Calculated properties

Sc2GaAl (Fm-3m)
functional: r2SCAN
theoretical density: 4.10 g/cm³
energy above the lowest-energy combination of other phases: 68 meV per atom
atomisation energy per atom: 4.15 eV atom⁻¹
DOS(E$_{F}$): 0.38 per eV per atom

TiFeGe (Pnma)
functional: r2SCAN
theoretical density: 6.83 g/cm³
energy above the lowest-energy combination of other phases: -46 meV per atom
atomisation energy per atom: 4.92 eV atom⁻¹
DOS(E$_{F}$): 0.25 per eV per atom

monoclinic Ag$_{2}$CdGeTe$_{2}$Se$_{2}$ (C2, #5)
functional: HSE06 with spin-orbit coupling
computed E$_{g}$: 0.63 eV

monoclinic La2NiRuO6 (P2_1/c, no. 14)
functional: HSE06
computed smallest direct gap: 1.82 eV

monoclinic Au$_{2}$IrWSe$_{6}$ (P2$_{1}$, #4)
functional: r²SCAN+rVV10
computed E$_{g}$: 0.32 eV

La2Th2Pu (Immm)
functional: r²SCAN+rVV10
volume per atom: 31.6 A^3/atom

monoclinic CuNi$_{2}$CrO$_{6}$ (P2$_{1}$/m, #11)
functional: r²SCAN+U
remark: the magnetic order is undecided
largest local moment: 1.67 μB
abs(P(E$_{F}$)): 100 %

monoclinic Si$_{2}$O$_{3}$NH (P2$_{1}$, #4)
functional: r²SCAN+rVV10
theoretical density: 2.45 g/cm³
energy above the lowest-energy combination of other phases: 16 meV per atom
atomisation energy per atom: 5.86 eV atom⁻¹